| crystal | symmetry | case | method | a-axis lattice constant [Å] | lattice constant c [Å] | density [g/cc] | average distance from each atom to its closest neighbor [Å] | minimum distance from Sn to its nearest neighbors [Å] | distance from tin to the furthest atom in its first coordination sphere [Å] |
|---|---|---|---|---|---|---|---|---|---|
| tetragonal cadmium tin zinc telluride (CdSnZn2Te4) | I-4 | -0.75% uniaxial strain along [001] | HSE06 | 6.603 | 12.61 | 5.272 | 2.746 | 3.081 | 3.081 |